Computed values

monoclinic YRh₂Pt (space group C2/m), neutral vacant Pt site (site 2 of 2), 36-atom cell
functional: hybrid DFT (HSE06)
DOS near EF (about ±0.4 eV): 0.494 states/eV per atom

tetragonal MgSc₂Al₉ (space group P4/mmm), W dopant on a Sc site, 1 in 8
functional: SevenNet-0 (machine-learned potential)
ΔE_sub: 0.95 eV

monoclinic ordered In₀.₁₂₅Al₀.₈₇₅As₀.₈₇₅Sb₀.₁₂₅ (space group Cm), P dopant on an As site (site 1 of 7), 1 in 21
functional: hybrid DFT (HSE06)
calculated maximum bandgap in the neighbourhood of the Fermi energy: 1.782 eV
calculated E_LUMO − E_HOMO: 1.782 eV

hexagonal CdO (space group P6₃/mmc)
functional: sX-LDA
calculated band-gap energy: 1.02 eV
observed: CdO (Fm-3m): optical gap 2.5 eV (direct)

LiBiF4 (space group I41/a), (101) surface, 9.6 Å film
functional: HSE03
calculated band-gap energy: 6.13 eV

tetragonal SrAg₂Zn₂ (100) (space group P4/nmm), 4.5 Å film
functional: DFT (PBEsol)
remark: doubtful
DOS near EF (about ±0.2 eV): 0.436 states/eV per atom

trigonal LaAuAs (112̄0) (space group P3m1), 4.4 Å film
functional: HISS
vacuum work function: 4.04 eV

monoclinic MgAg₂Zn₆ (space group C2/m)
functional: MS-PBEl
DOS near EF (about ±0.4 eV): 0.258 states/eV per atom